{"compound": "amorphous phase of Ta₂O₅", "system": "reaction Ta-O + H2 → Ta-H + H-O of one molecule with one Ta-O bond, unreacted host alone, at one 1.92 Å bond selected for a low saddle-point energy, between the attacked Ta (bonded to 5 O) and the leaving O (bonded to 2 Ta, bond angle 132°)", "method": "r2SCAN+rVV10", "remark": "a learned potential made the glass", "Bader charge on the attacked Ta atom [e]": 2.96, "net Bader charge on the departing O [e]": -1.17}